Calculated properties

YMg6Ti [P4/mmm] / DFT (r2SCAN) / number of 4d electrons per yttrium atom in filled states 3.1 / E_F-referenced center of mass of the occupied Y 4d partial DOS -1.21 eV / number of 3d electrons per titanium atom in filled states 3.3 / E_F-referenced center of mass of the occupied Ti 3d partial DOS -1.02 eV
C10H5F5Fe [P21/m] / r²SCAN+rVV10 / number of 3d electrons per iron atom in filled states 6.7 / occupied Fe 3d band center relative to the valence band maximum -0.78 eV / number of 2p electrons per carbon atom in filled states 2.6 / occupied C 2p band center relative to the valence band maximum -5.65 eV / number of 1s electrons per hydrogen atom in filled states 0.7 / occupied H 1s band center relative to the valence band maximum -6.70 eV
NiPtGa [P63/mmc] / DFT (r2SCAN) / number of 4p electrons per gallium atom in filled states 2.4 / E_F-referenced center of mass of the occupied Ga 4p partial DOS -4.41 eV
Nd3Ti4O12 [Pnma] / r²SCAN+U / number of 5d electrons per neodymium atom in filled states 1.2 / occupied Nd 5d band center relative to the valence band maximum -5.27 eV / number of 3d electrons per titanium atom in filled states 2.0 / occupied Ti 3d band center relative to the valence band maximum -5.24 eV / number of 2p electrons per oxygen atom in filled states 4.9 / occupied O 2p band center relative to the valence band maximum -4.68 eV
Cs2CaH2F2 [I4/mmm] / DFT (r2SCAN) / number of 5p electrons per cesium atom in filled states 6.0 / occupied Cs 5p band center relative to the valence band maximum -7.90 eV / number of 1s electrons per hydrogen atom in filled states 1.6 / occupied H 1s band center relative to the valence band maximum -0.58 eV / number of 2p electrons per fluorine atom in filled states 5.8 / occupied F 2p band center relative to the valence band maximum -4.18 eV
CsCoScCl6 [C2] / r²SCAN+U+rVV10 / number of 5p electrons per cesium atom in filled states 6.0 / occupied Cs 5p band center relative to the valence band maximum -6.23 eV / number of 3d electrons per cobalt atom in filled states 7.2 / occupied Co 3d band center relative to the valence band maximum -2.67 eV / number of 3d electrons per scandium atom in filled states 1.5 / number of 3p electrons per chlorine atom in filled states 5.6
CuZnSi2O6 [C2/c] / r²SCAN+U / number of 3d electrons per copper atom in filled states 9.2 / occupied Cu 3d band center relative to the valence band maximum -3.15 eV / number of 3d electrons per zinc atom in filled states 9.9 / occupied Zn 3d band center relative to the valence band maximum -4.23 eV / number of 3p electrons per silicon atom in filled states 0.9 / occupied Si 3p band center relative to the valence band maximum -4.80 eV
PbSF [Cmce] / r²SCAN+rVV10 / number of 2p electrons per fluorine atom in filled states 5.6 / occupied F 2p band center relative to the valence band maximum -5.33 eV
Pt12Ga3Si [P4/mmm] / DFT (r2SCAN) / number of 5d electrons per platinum atom in filled states 8.9 / E_F-referenced center of mass of the occupied Pt 5d partial DOS -3.56 eV / number of 4s electrons per gallium atom in filled states 1.3 / E_F-referenced center of mass of the occupied Ga 4s partial DOS -6.69 eV / number of 4p electrons per gallium atom in filled states 2.1 / E_F-referenced center of mass of the occupied Ga 4p partial DOS -4.98 eV
Rb3Y2ThS6 [C2/m] / r²SCAN+rVV10 / number of 3p electrons per sulfur atom in filled states 4.9 / E_F-referenced center of mass of the occupied S 3p partial DOS -4.41 eV
1T-CrTe2 [P-3m1] / r²SCAN+rVV10 / number of 3d electrons per chromium atom in filled states 5.0 / E_F-referenced center of mass of the occupied Cr 3d partial DOS -1.80 eV / number of 5s electrons per tellurium atom in filled states 1.8 / E_F-referenced center of mass of the occupied Te 5s partial DOS -10.86 eV / number of 5p electrons per tellurium atom in filled states 4.3 / E_F-referenced center of mass of the occupied Te 5p partial DOS -2.46 eV
C10H8N2O2S [P-1] / r²SCAN+rVV10 / number of 2p electrons per nitrogen atom in filled states 2.8 / occupied N 2p band center relative to the valence band maximum -6.56 eV / number of 3p electrons per sulfur atom in filled states 2.7 / occupied S 3p band center relative to the valence band maximum -4.95 eV
theta-TaN [P-6m2] / DFT (r2SCAN) / number of 5d electrons per tantalum atom in filled states 3.3 / E_F-referenced center of mass of the occupied Ta 5d partial DOS -3.93 eV / number of 2p electrons per nitrogen atom in filled states 4.1 / E_F-referenced center of mass of the occupied N 2p partial DOS -5.75 eV
Sc2AgIn [Fm-3m] / DFT (r2SCAN) / number of 3d electrons per scandium atom in filled states 1.8 / E_F-referenced center of mass of the occupied Sc 3d partial DOS -1.73 eV / number of 4d electrons per silver atom in filled states 9.7 / E_F-referenced center of mass of the occupied Ag 4d partial DOS -5.21 eV / number of 5s electrons per indium atom in filled states 1.3 / E_F-referenced center of mass of the occupied In 5s partial DOS -6.06 eV
BiGeSbO6 [P-31c] / DFT (r2SCAN) / number of 2p electrons per oxygen atom in filled states 5.0 / occupied O 2p band center relative to the valence band maximum -3.19 eV
ScPd5 [P-62m] / DFT (r2SCAN) / number of 3d electrons per scandium atom in filled states 1.6 / E_F-referenced center of mass of the occupied Sc 3d partial DOS -2.66 eV / number of 4d electrons per palladium atom in filled states 9.4 / E_F-referenced center of mass of the occupied Pd 4d partial DOS -2.64 eV
Na2Cu2Se3 [C2/m] / DFT (r2SCAN) / number of 3d electrons per copper atom in filled states 9.7 / E_F-referenced center of mass of the occupied Cu 3d partial DOS -2.28 eV / number of 4p electrons per selenium atom in filled states 4.9 / E_F-referenced center of mass of the occupied Se 4p partial DOS -2.97 eV
NaYSi2O6 [P21/c] / DFT (r2SCAN) / number of 4d electrons per yttrium atom in filled states 1.1 / occupied Y 4d band center relative to the valence band maximum -2.39 eV / number of 3p electrons per silicon atom in filled states 0.9 / occupied Si 3p band center relative to the valence band maximum -3.93 eV / number of 2p electrons per oxygen atom in filled states 5.1 / occupied O 2p band center relative to the valence band maximum -2.11 eV
Nb6NiGa2 [P-62m] / DFT (r2SCAN) / number of 4p electrons per gallium atom in filled states 2.3 / E_F-referenced center of mass of the occupied Ga 4p partial DOS -2.51 eV
KLaZrO4 [P-421m] / DFT (r2SCAN) / number of 3p electrons per potassium atom in filled states 6.0 / occupied K 3p band center relative to the valence band maximum -11.71 eV / number of 5d electrons per lanthanum atom in filled states 1.2 / occupied La 5d band center relative to the valence band maximum -1.83 eV / number of 4f electrons per lanthanum atom in filled states 0.2 / occupied La 4f band center relative to the valence band maximum -0.99 eV
LiPbRhF6 [P-31c] / DFT (r2SCAN) / number of 6s electrons per lead atom in filled states 1.9 / occupied Pb 6s band center relative to the valence band maximum -5.65 eV / number of 6p electrons per lead atom in filled states 0.6 / occupied Pb 6p band center relative to the valence band maximum -5.13 eV / number of 4d electrons per rhodium atom in filled states 7.1 / occupied Rh 4d band center relative to the valence band maximum -1.96 eV
CeB2O4Cl [P-1] / r²SCAN+U / number of 5d electrons per cerium atom in filled states 1.1 / occupied Ce 5d band center relative to the valence band maximum -4.63 eV / number of 4f electrons per cerium atom in filled states 1.2 / occupied Ce 4f band center relative to the valence band maximum -0.25 eV / number of 2p electrons per boron atom in filled states 1.1 / occupied B 2p band center relative to the valence band maximum -7.32 eV
Sc3CSb [Pm-3m] / DFT (r2SCAN) / number of 5p electrons per antimony atom in filled states 4.0 / E_F-referenced center of mass of the occupied Sb 5p partial DOS -3.97 eV
K2ZrWN4 [I-4] / DFT (r2SCAN) / number of 3p electrons per potassium atom in filled states 6.0 / occupied K 3p band center relative to the valence band maximum -13.33 eV / number of 4d electrons per zirconium atom in filled states 2.2 / occupied Zr 4d band center relative to the valence band maximum -2.46 eV / number of 5d electrons per tungsten atom in filled states 3.5 / occupied W 5d band center relative to the valence band maximum -3.35 eV
C8H16CuF6N4O4V [P2/c] / r²SCAN+rVV10 / number of 3d electrons per vanadium atom in filled states 2.7 / occupied V 3d band center relative to the valence band maximum -4.38 eV / number of 2p electrons per carbon atom in filled states 2.4 / occupied C 2p band center relative to the valence band maximum -5.85 eV / number of 2p electrons per oxygen atom in filled states 5.1 / occupied O 2p band center relative to the valence band maximum -3.67 eV
ZrNbO4 [P21/c] / DFT (r2SCAN) / number of 4d electrons per zirconium atom in filled states 1.7 / E_F-referenced center of mass of the occupied Zr 4d partial DOS -6.34 eV / number of 4d electrons per niobium atom in filled states 2.7 / E_F-referenced center of mass of the occupied Nb 4d partial DOS -5.08 eV / number of 2p electrons per oxygen atom in filled states 4.9 / E_F-referenced center of mass of the occupied O 2p partial DOS -5.47 eV
Nb14IrGa [Cmmm] / DFT (r2SCAN) / number of 4p electrons per gallium atom in filled states 2.4 / E_F-referenced center of mass of the occupied Ga 4p partial DOS -2.89 eV
Zr11Co4In9 [Cmmm] / DFT (r2SCAN) / number of 4d electrons per zirconium atom in filled states 3.1 / E_F-referenced center of mass of the occupied Zr 4d partial DOS -1.94 eV / number of 3d electrons per cobalt atom in filled states 7.8 / E_F-referenced center of mass of the occupied Co 3d partial DOS -2.25 eV / number of 5s electrons per indium atom in filled states 1.1 / E_F-referenced center of mass of the occupied In 5s partial DOS -6.33 eV
CsNbB2O6 [Pmn21] / DFT (r2SCAN) / number of 5p electrons per cesium atom in filled states 6.0 / occupied Cs 5p band center relative to the valence band maximum -6.00 eV / number of 4d electrons per niobium atom in filled states 2.6 / occupied Nb 4d band center relative to the valence band maximum -3.48 eV / number of 2p electrons per boron atom in filled states 1.1 / occupied B 2p band center relative to the valence band maximum -4.47 eV
VNi7As2 [I4/mmm] / DFT (r2SCAN) / number of 4p electrons per arsenic atom in filled states 3.9 / E_F-referenced center of mass of the occupied As 4p partial DOS -5.32 eV
ScPSe3S [P-1] / r²SCAN+rVV10 / number of 3d electrons per scandium atom in filled states 1.6 / occupied Sc 3d band center relative to the valence band maximum -2.12 eV / number of 3p electrons per phosphorus atom in filled states 2.9 / number of 4p electrons per selenium atom in filled states 4.5 / occupied Se 4p band center relative to the valence band maximum -2.13 eV / number of 3p electrons per sulfur atom in filled states 4.6
KAgPO4 [Pna21] / DFT (r2SCAN) / number of 3p electrons per potassium atom in filled states 6.0 / occupied K 3p band center relative to the valence band maximum -11.62 eV / number of 4d electrons per silver atom in filled states 9.5 / occupied Ag 4d band center relative to the valence band maximum -2.85 eV / number of 3p electrons per phosphorus atom in filled states 1.1 / occupied P 3p band center relative to the valence band maximum -5.25 eV